DFT results

- hexagonal NbRuB [P-62m], +3% [11-20] uniaxial strain, lateral dimensions fixed: GGA-PBE DOS near E_F (about ±0.2 eV) 0.675 states/eV per atom, uniaxial stress (+ tensile, − compressive) 12.57 GPa
- V2SnGe [Pmmm], at 4 GPa: BLYP DOS near E_F (about ±0.2 eV) 0.833 states/eV per atom, average v_F 3.617 10⁵ m/s
- tetragonal LaSc [P4/mmm], (001) plane strained biaxially by +2%: r²SCAN (remark: doubtful: it relaxed to a cell whose proportions differ from the given one's by over 8%) DOS near E_F (about ±0.2 eV) 1.133 states/eV per atom, average v_F 4.088 10⁵ m/s, E(ε) − E(0) 1.564 meV/atom, mean in-plane stress σ_∥ (positive = tensile) 0.324 GPa
- CsCl-type MgPd: GGA-PBE DOS near E_F (about ±0.2 eV) 0.429 states/eV per atom
- tetragonal ordered Li0.5Na0.5O [P4/mmm]: GGA-PBE DOS near E_F (about ±0.2 eV) 2.151 states/eV per atom
- Ga2CO [R-3m]: GGA-PBE DOS near E_F (about ±0.2 eV) 0.140 states/eV per atom
- monoclinic AuCu3Ge4 [P2/m]: DFT-LDA DOS near E_F (about ±0.2 eV) 0.343 states/eV per atom
- NaInI4 [P3m1]: DFT-LDA DOS near E_F (about ±0.2 eV) 0.506 states/eV per atom, arithmetic mean of the Voigt and Reuss shear moduli 4.50 GPa, aggregate Young's modulus Y (VRH) 12.75 GPa, elastic stiffness coefficient c11 30.30 GPa, elastic stiffness coefficient c12 23.60 GPa, elastic stiffness coefficient c13 21.65 GPa